Simulation summary

formula & symmetry & system & functional & remark & result & measured \\
\hline
BaAl2SnO6 & P4/mmm & - & MACE-MPA-0 (machine-learned potential) & - & C$_{44}$ 28.54 GPa; Poisson's ratio (Hill) 0.395 & - \\
Sn2AsBr & Amm2 & - & DFT-LDA & - & atomic volume 26.0 Å³/atom & - \\
NaNO$_2$ & #44 & uniaxially strained by -1.6% along [001] & DFT (PBEsol) & - & longest O–X distance (X = first-shell neighbor) 1.266 angstrom; mean transverse normal strain 0.335 % & - \\
Ga$_2$BC$_2$ & #139 & - & DFT (PBEsol) & - & atomic volume 10.8 Å³/atom & - \\
L12 Pt$_3$Ga & #221 & - & DFT (PBEsol) & - & N(E) within ~0.2 eV of E$_F$ 0.625 states/eV per atom; Fermi-surface average of v$_F$ 3.541 10⁵ m/s; polycrystalline shear modulus in the Voigt-Reuss-Hill approximation 94.49 GPa; Young's modulus E in the Hill approximation 251.8 GPa; C$_{11}$ 347.4 GPa; C$_{12}$ 201.6 GPa & - \\
cristobalite-like GeSe2 & I-42d & -2.4% uniaxial strain along [100] & DFT-LDA & doubtful: it includes the strain energy of another functional's geometry & E$_{strain}$ -3.284 meV/atom & - \\
MgAgZn$_2$ & #225 & at 8 GPa & PW91 & - & N(E) within ~0.2 eV of E$_F$ 0.216 states/eV per atom; Fermi-surface average of v$_F$ 12.92 10⁵ m/s & - \\
TiWRu2 & Pmma & - & MACE-MPA-0 (machine-learned potential) & - & formation energy -0.30 eV atom⁻¹ & - \\
BaPd$_2$P$_2$ & #139 & initially I4/mmm & PW91 & doubtful: it includes the strain energy of another functional's geometry & relative total energy (P4/mmm phase taken as zero) 59.91 meV/atom & - \\
A7 Sb & - & - & DFT (PBEsol) & - & B$_0$ 45 GPa & bulk modulus 40.4 GPa (piston-cylinder compression) \\
hexagonal La2O3 & P-3m1 & - & HSE06@PBE & - & calculated E$_g$ 5.69 eV & band gap 6.0 eV (indirect, approximate) \\
PbSi$_3$C$_2$Ge$_2$ & #6 & at 20 GPa & DFT (PBEsol) & - & N(E) within ~0.2 eV of E$_F$ 0.245 states/eV per atom & - \\